According to r2SCAN, Sc2ZrAl (I4/mmm) has a mass density of 4.03 g/cm3, a cohesion energy of 4.56 eV per atom and a total density of states (TDOS) at E_F of 1.056 per eV per atom.

At the r2SCAN+rVV10 level, CrSCl (P-3) (remark: the magnetic order is undecided) shows a maximum magnetic moment on an individual atom of 2.75 μ_B, a μ_0M_s of 0.61 T and an energy change from FM to the most stable non-FM ordering of 0.0 meV per magnetic atom.